DFT results

Compound	Symmetry	Theory	Result
KGdP4O12	No. 15	DFT-HSE06	computed least direct gap 7.44 eV
ClO2F	Cc	r²SCAN+rVV10	computed least direct gap 4.02 eV
Cu2HgGeSeS3	No. 8	DFT-HSE06	computed least direct gap 0.94 eV; computed band gap with spin-orbit coupling 0.94 eV; computed least direct gap with spin-orbit coupling 0.94 eV
C10H10BiBr5N2	No. 2	DFT-HSE06	computed least direct gap 2.28 eV; computed band gap with spin-orbit coupling 2.15 eV; computed least direct gap with spin-orbit coupling 2.17 eV
C13H9BrF3N	No. 11	r²SCAN+rVV10	computed least direct gap 3.00 eV
AgIn4AlSe8	No. 111	r²SCAN+rVV10	computed least direct gap 0.94 eV
Sc4OsCl4	No. 15	DFT-HSE06	computed least direct gap 1.46 eV; computed band gap with spin-orbit coupling 1.30 eV; computed least direct gap with spin-orbit coupling 1.34 eV
Ba2CoSbO6	No. 139	DFT-HSE06	computed least direct gap 2.79 eV; computed band gap with spin-orbit coupling 2.76 eV